Calculated properties

Compound	Symmetry	System	Functional	Calculated bandgap [eV]
NbTaN$_2$	Imm2	(001) biaxial strain, ε = -2%	HSE06@PBE	0.75